r2SCAN+rVV10 run on triclinic Bi₂Ni₂S₅ (P-1) finished: calculated density = 6.18 g cm⁻³, decomposition energy (negative if stable) = 74 meV atom⁻¹, E_coh = 3.77 eV atom⁻¹
r²SCAN run on orthorhombic MgMoCo (Imma) finished: calculated density = 6.43 g cm⁻³, decomposition energy (negative if stable) = 337 meV atom⁻¹, E_coh = 3.69 eV atom⁻¹, electronic density of states at the Fermi level N(E_F) = 0.67 per eV per atom
r2SCAN+rVV10 run on orthorhombic TeS₂ (Ama2) finished: calculated density = 3.58 g cm⁻³, decomposition energy (negative if stable) = 74 meV atom⁻¹, E_coh = 2.81 eV atom⁻¹
r2SCAN+rVV10 run on trigonal MgAlSb (P3m1) finished: calculated density = 3.88 g cm⁻³, decomposition energy (negative if stable) = 56 meV atom⁻¹, E_coh = 3.06 eV atom⁻¹, electronic density of states at the Fermi level N(E_F) = 0.13 per eV per atom
r²SCAN run on GeTaN3 (P61) finished: calculated density = 6.64 g cm⁻³, decomposition energy (negative if stable) = 198 meV atom⁻¹, E_coh = 5.80 eV atom⁻¹
r2SCAN+U run on monoclinic Cu₃NiO₄(O₂) (C2/c) finished: calculated density = 5.87 g cm⁻³, decomposition energy (negative if stable) = 33 meV atom⁻¹
r2SCAN+U run on CuMgV2O6 (Pca21) finished: calculated density = 4.18 g cm⁻³, decomposition energy (negative if stable) = 42 meV atom⁻¹
r2SCAN+U run on RbFeSiO4 (P31c) finished: calculated density = 3.44 g cm⁻³, decomposition energy (negative if stable) = -20 meV atom⁻¹
r2SCAN+rVV10 run on orthorhombic FeBi₃ (Pnma) finished: calculated density = 10.42 g cm⁻³, decomposition energy (negative if stable) = 167 meV atom⁻¹, E_coh = 2.97 eV atom⁻¹, electronic density of states at the Fermi level N(E_F) = 0.49 per eV per atom
r2SCAN+U run on SrMnO2(SO4) (P-1) finished: calculated density = 3.95 g cm⁻³, decomposition energy (negative if stable) = 88 meV atom⁻¹
r2SCAN+rVV10 run on monoclinic BNO₄ (P2₁/c) finished: calculated density = 2.08 g cm⁻³, decomposition energy (negative if stable) = 35 meV atom⁻¹, E_coh = 4.91 eV atom⁻¹
r2SCAN+U run on trigonal Ca₂VO₃ (P-3m1) finished: calculated density = 4.03 g cm⁻³, decomposition energy (negative if stable) = 27 meV atom⁻¹